DFT results

* hafnium titanium nitride (HfTi₂N₃) (P-3m1, #164): DFT-PBE density of electronic states g(E) within roughly 0.4 eV on either side of the Fermi level 0.362 states/eV per atom
* Ge2SiC (P-4m2), neutral Ge-on-Si antisite, 32-atom cell: r²SCAN+D3(BJ) density of electronic states g(E) within roughly 0.4 eV on either side of the Fermi level 0.059 states/eV per atom
* Pd (Fm-3m), Al substituting for Pd, 1 in 27: DFT-r2SCAN density of electronic states g(E) within roughly 0.4 eV on either side of the Fermi level 1.462 states/eV per atom
* Pt3Ag2 (C2/m): DFT (LDA) density of electronic states g(E) within roughly 0.4 eV on either side of the Fermi level 0.905 states/eV per atom
* CSi₇ (P-4m2, #115), nitrogen at the carbon position, 1 out of 4: LAK density of electronic states g(E) within roughly 0.4 eV on either side of the Fermi level 0.069 states/eV per atom
* nickel silicide (Ni₂Si) (Pnma, #62), gold at the nickel position (site 2 of 2), with 6.25% gold: DFT-r2SCAN density of electronic states g(E) within roughly 0.4 eV on either side of the Fermi level 0.398 states/eV per atom
* GaAlNAs (R3m, #160), neutral missing gallium atom, 28 atoms per supercell: DFT-PBE density of electronic states g(E) within roughly 0.4 eV on either side of the Fermi level 0.125 states/eV per atom
* TaNbCN (Pmm2, #25), lead at the niobium position, 1 out of 8: DFT-PBE density of electronic states g(E) within roughly 0.4 eV on either side of the Fermi level 0.406 states/eV per atom
* silver lead gold antimonide (Ag₃Pb₃AuSb) (Pmm2, #25), bismuth at the antimony position, 1 out of 4: DFT-PBE density of electronic states g(E) within roughly 0.4 eV on either side of the Fermi level 0.398 states/eV per atom
* delta′-NbN, oxygen at the nitrogen position, 1 out of 18: DFT-PBEsol density of electronic states g(E) within roughly 0.4 eV on either side of the Fermi level 0.189 states/eV per atom
* ZrV₂CN₂ (P3m1, #156), sulfur at the nitrogen position (next to 3 V and 3 Zr), with 12.5% sulfur: DFT-r2SCAN density of electronic states g(E) within roughly 0.4 eV on either side of the Fermi level 0.439 states/eV per atom
* VMoS₂Se₂ (P3m1, #156): DFT (LDA) density of electronic states g(E) within roughly 0.4 eV on either side of the Fermi level 0.359 states/eV per atom, spin polarization ratio near the Fermi energy -12.04 %, maximum local spin moment 0.606 μ_B
* Ga₄Al₂N₅P (P3m1, #156): DFT (LDA) density of electronic states g(E) within roughly 0.4 eV on either side of the Fermi level 0.050 states/eV per atom
* L12 Pt3Fe (Pm-3m): revPBE (remark: doubtful) density of electronic states g(E) within roughly 0.4 eV on either side of the Fermi level 0.977 states/eV per atom, spin polarization ratio near the Fermi energy -32.52 %
* rock-salt TiN (Fm-3m), O substituting for N, 3.7% O: DFT-PBE density of electronic states g(E) within roughly 0.4 eV on either side of the Fermi level 0.423 states/eV per atom
* MgIn3 (R-3m): DFT-r2SCAN density of electronic states g(E) within roughly 0.4 eV on either side of the Fermi level 0.374 states/eV per atom, highest Γ-point phonon frequency of the simulation cell 166.3 cm-1
* CrTiZrN3 (Imm2): DFT-PBE density of electronic states g(E) within roughly 0.4 eV on either side of the Fermi level 0.383 states/eV per atom, spin polarization ratio near the Fermi energy -9.98 %, maximum local spin moment 2.411 μ_B
* Y₂PCl₃ (P4/mmm, #123), sulfur at the phosphorus position, 1 out of 4: revPBE density of electronic states g(E) within roughly 0.4 eV on either side of the Fermi level 0.146 states/eV per atom
* hafnium zirconium titanium silicide (HfZr₂TiSi₄) (Pm, #6), neutral missing silicon atom (site 1 of 4), 32 atoms per supercell: DFT-PBE density of electronic states g(E) within roughly 0.4 eV on either side of the Fermi level 0.481 states/eV per atom
* YNbSe4 (P2/m), Mo substituting for Nb, 1 in 4: optB88-vdW density of electronic states g(E) within roughly 0.4 eV on either side of the Fermi level 0.352 states/eV per atom
* intermetallic CuAl₃ (C2/m, #12), silicon at the aluminum position (next to 8 Al and 4 Cu), 1 out of 27: DFT-r2SCAN density of electronic states g(E) within roughly 0.4 eV on either side of the Fermi level 0.318 states/eV per atom
* lithium cobalt arsenide (LiCoAs) (P4/nmm, #129), neutral missing cobalt atom, 24 atoms per supercell: PW91 (remark: doubtful) density of electronic states g(E) within roughly 0.4 eV on either side of the Fermi level 0.583 states/eV per atom
* GeSi7 (R3): GFN1-xTB (tight binding) density of electronic states g(E) within roughly 0.4 eV on either side of the Fermi level 0.212 states/eV per atom
* tungsten molybdenum rhenium sulfide (WMo₂ReS₈) (Imm2, #44), nitrogen at the sulfur position (site 4 of 4), with 6.25% nitrogen: PBE+D3(BJ) (remark: doubtful) density of electronic states g(E) within roughly 0.4 eV on either side of the Fermi level 0.172 states/eV per atom